Calculated properties

compound & space group & system & method & remark & result \\
\hline
rhombohedral ScI3 & R-3 & - & optB88-vdW//rev-vdW-DF2 & not checked against measurements & formation energy (from solid Sc and I₂ gas) -1.66 eV atom⁻¹ \\
gas-phase reaction Zr(NMe2)(OH)3 → Zr(OH)3 + NMe2 & - & - & PBE0-D3(BJ) & not checked against measurements & bond dissociation energy at 298 K (as an enthalpy) 342.7 kJ mol⁻¹; reaction entropy ΔSr (298 K, 1 bar) 174 J/(mol K) \\
bare C54-TiSi2(001) & - & reaction butanal → C4H7O* + H* (by C-H scission), 1.57 nm² cell & RPBE//r2SCAN+rVV10 & r2SCAN+rVV10 missed its lab check on barriers; other bonds change too; the slab has a lower form & TS energy relative to separated reactants -0.31 eV \\
Ru(cymene) adsorbed on Ru(10-15) & - & cymene: p-cymene & RPBE//rev-vdW-DF2 & the same calculation in rev-vdW-DF2 missed its lab check & formation energy relative to Ru(s), CH4(g) and H2(g) 9.62 eV \\
wurtzite GaN & - & Ga-site Hg (HgGa), ground-state structure at each charge state q & HSE06 & not checked against measurements & V_rel (q = 0) 9.9 Å^3; biaxial strain coefficient of the formation energy, (001) plane, tensile strain positive, charge state q = 0 -155 meV/%; dE_f/dε for uniaxial stress ∥ [100] (ε > 0 in tension, q = 0, min. over orientations) -82 meV/%; highest slope of formation energy vs. tensile strain among defect orientations, uniaxial stress along [100], charge 0 -38 meV/% \\
SiH2I adsorbed on the Si-terminated TaSi2(10-12) surface & - & - & rev-vdW-DF2 & this method missed its lab check & E_form (ref. SiH4(g), HI(g), H2(g)) -1.77 eV \\
amorphous InGaZnO4 & - & O atom (bonded to 2 In and 1 Ga at 1.81 to 2.12 Å), defect-free, quenched sample 3 & r2SCAN with semicore states & such values missed their lab check; a learned potential made the glass & C_Q (e²qQ/h) of ¹⁷O 5.42 MHz \\
amorphous SiO2 with 4.1 OH per 100 Å² of surface & - & isopropoxodimethylaluminium adsorbed on a full inhibitor layer of acetic acid (bound by AcOH + OH* → C2H3O2* + H2O; 3.4 per nm²), A = 1.45 nm² per cell & r2SCAN+rVV10 & one patch of a glass that a learned potential made; the slab has a lower form & d_min(Al_molecule–O_inhibitor) 1.93 Å; Al height of the precursor above the pristine layer's top heavy atom 0.4 Å; net Bader charge on the adsorbed molecule 0.04 e \\
dissociative electron ionisation of an isolated TaCl3I molecule into TaCl2I⁺, atomic chlorine and 2 outgoing electrons & - & - & B2GP-PLYP-D3(BJ)//ωB97X-D3(BJ) & not checked against measurements & thermochemical reaction threshold ΔE(0 K) 11.72 eV \\
Ce-doped polar orthorhombic Hf0.5Zr0.5O2 (Pca2₁) with Ce on 18.8% of cation sites & - & no applied stress, random alloy modelled by one Hf13Zr13Ce6O64 SQS, single-domain, axis convention: 1 the longest axis, 3 parallel to P on the fluorite-referenced branch & r2SCAN+rVV10 & - & frozen-ion piezoelectric constant e33 0.61 C/m2; ionic contribution to the piezoelectric coefficient e33 -2.15 C/m2; unrelaxed-ion elastic constant C33 419 GPa \\
gas-phase dissociative electron attachment e⁻ + SnH3(tBu) → SnH2(tBu) + H⁻ & - & - & r2SCAN-D4//ωB97X-D3(BJ) & not checked against measurements & thermochemical reaction threshold ΔE(0 K) 2.39 eV \\
loss of Cl⁻ from IrH2Cl2 on gas-phase electron attachment to leave neutral IrH2Cl & - & - & CCSD(T)//ωB97X-D3(BJ) & not checked against measurements & thermochemical reaction threshold ΔE(0 K) -0.18 eV \\
bilayer of WSSe (Se-W-S from the bottom) on MoSSe (S-Mo-Se from the bottom) in AbA CbC stacking & - & stacking notation starts at the bottom, capitals mark anions, common in-plane lattice imposed on the layers & LDA & not checked against measurements & valence band maximum with respect to the top-surface vacuum level -6.011 eV; conduction band edge Ec relative to the vacuum level on the upper side -4.591 eV \\
the gas-phase dissociation SnCl3(OSiMe3) → SnCl3 + OSiMe3 & - & - & B2GP-PLYP-D3(BJ)//ωB97X-D3(BJ) & not checked against measurements & bond dissociation energy at 0 K 3.99 eV \\
the reaction Co(CH3C(O)CHC(CH2)O)* → Co* + CH3C(O)CHC(CH2)O* on Al/Co-terminated CoAl(110) & - & - & r2SCAN+rVV10//rev-vdW-DF2 & this method puts whole depositions too far uphill; the energy of spin polarization is rev-vdW-DF2's; the program warned about an electronic state; the slab's lower magnetic state isn't used & energy change of the surface reaction, each species adsorbed on its own 0.10 eV \\
R-type GaS bilayer shifted halfway from AbbA BccB to AbbA CaaC stacking & - & sites labeled bottom to top, uppercase for anions and lowercase for cations & HSE06-D3(BJ) on r2SCAN+rVV10 geometries & not checked against measurements; sensitive to the layer spacing, which this method didn't relax & total energy minus that of the AbbA BccB stacking sequence 19.51 meV per unit cell \\
clean (-111)-oriented slab of monoclinic ZrO2 & - & reaction Zr(acac)* + Hacac(g) → Zr(acac)2* + H* (on O) at a top Zr atom (originally bonded to 6 O), surface area of 1.33 nm² per cell & HSE06-D3(BJ)//r2SCAN+rVV10 & not checked against measurements; a state may be metastable; crowded by its periodic images & ligand uptake energy (negative = exothermic) -2.27 eV \\
anatase TiO2 & I41/amd & Y on Ti's site & DD-RSH-CAM & this charge state isn't settled & minimum Y–O interatomic distance in charge state 0 2.13 Å; Y off-site displacement, q = 0 0.04 Å; minimum Y–O interatomic distance in charge state -1 2.13 Å; Y off-site displacement, q = -1 0.00 Å \\
disordered RuO2 layer on Ru(0001), with 3.8 OH per nm² (a model of ruthenium's native oxide) & - & reaction [C2H3O2]* + HfCl4 → Cl* + [C2H3O2]HfCl3* at a full inhibitor layer of acetic acid (bound by AcOH + OH* → C2H3O2* + H2O; 3.8 per nm²), less one molecule per cell,, 1.57 nm² cell & r2SCAN+rVV10 & not checked against measurements; one patch of a glass that a learned potential made; the reference layer relaxed to a lower form & TS energy relative to separated reactants -1.30 eV; activation energy from the adsorbed state 0.56 eV; reaction energy to the adsorbed products, relative to the separated reactants -1.75 eV \\
individual ruthenium atom adsorbed on the (110) surface of tantalum under an equibiaxial compressive strain of 1.5% & - & - & transition-state theory on RPBE with r2SCAN+rVV10's prefactor & not checked against measurements & hopping rate per path in the easiest direction at 25 °C 47 s⁻¹; hopping rate per path in the easiest direction at 100 °C 6300 s⁻¹; hopping rate per path in the easiest direction at 250 °C 1.6e+06 s⁻¹; hopping rate per path in the easiest direction at 400 °C 3.6e+07 s⁻¹ \\
polar orthorhombic (Pca21) Hf0.5Zr0.5O2 with Gd on 3.12% of the cation sites, Sc on 3.12% of the cation sites and compensating vacancies on 1.56% of the O sites & - & stress-free, one quasi-random Hf15Zr15GdScO63 cell, uniform polarization reversal with oxygen crossing the cation planes, through Pbcm & PBEsol & the same calculation in r2SCAN+rVV10 missed its lab check; real films switch at far lower fields & intrinsic Ec from the steepest slope of the path (forward) 16.5 MV/cm; theoretical intrinsic coercivity from the steepest slope of the polarization-reversal path, backward 17.1 MV/cm \\
gas-phase dissociative electron attachment e⁻ + Si(allyl)Me3 → SiMe3 + allyl⁻ & - & - & B2GP-PLYP-D3(BJ)//ωB97X-D3(BJ) & not checked against measurements & thermochemical reaction threshold ΔE(0 K) 2.77 eV \\
gas-phase dissociation SnCl4(py)⁻ → SnCl3(py)⁻ (as loosely held pieces) + Cl & - & py: pyridine & ωB97M-V//ωB97X-D3(BJ) & not checked against measurements & dissociation energy (T = 0 K) 1.79 eV \\
cubic Si & Fd-3m & cleavage fracture on a (111) plane decorated with Zn_Si substitutional defects, 1 Zn per 4 primitive in-plane unit cells (planar density 1.95 × 10¹⁴ cm⁻²), electrically neutral cell, fracture plane between layers initially 2.36 Å apart & PBEsol on rescaled r2SCAN geometries & not checked against measurements; may depend on the slab's thickness; less certain, as the guest may lift the face's reconstruction & change in relaxed ideal work of fracture per Zn atom (energy at the new surface minus that in the bulk, negative if embrittling) -1.54 eV; relative change in relaxed work of separation with respect to the pure crystal -17.0 %; ideal work of separation to form two relaxed surfaces 2.35 J/m² \\